Simulation summary

| Compound | Method | Remark | Electronic reaction energy [eV] | Reaction free energy with each gas at 1 bar (200 °C) [eV] | Reaction free energy with each gas at 1 bar (300 °C) [eV] | Reaction free energy with each gas at 1 bar (400 °C) [eV] |
|---|---|---|---|---|---|---|
| reaction of MoOCl$_{3}$(g) with 3/2 CH$_{3}$OH(g) to form Mo(s), 3/2 HCHO(g), 1/2 O$_{2}$(g) and 3 HCl(g) | rev-vdW-DF2 | this method missed its lab check, putting depositions too far uphill | 4.59 | 2.80 | 2.51 | 2.22 |